DFT results

| Formula | Symmetry | Case | Method | Remark | Result |
|---|---|---|---|---|---|
| In2SbBi | P4mm | ε = +2.25% along [100], all other strain components zero | PBE+D3(BJ) | - | computed band gap 0.00 eV |
| dhcp Al | P63/mmc | +2.25% shear strain between [1-100] and [11-20] | EAM (force field) | without LO-TO splitting | highest optical phonon frequency at Γ 302 cm-1 |
| WMoS4 | Pm | +1.2% biaxial strain in the (001) plane | PBE+D3(BJ) | - | first-shell W bond distance (max.) 2.800 Å; perpendicular strain ε⊥ along the (001) normal -1.396 % |
| Ag2CuSn | P3m1 | - | vdW-DF-C09 | - | mean density of states in a window of roughly ±0.2 eV centred on EF 0.298 states/eV per atom |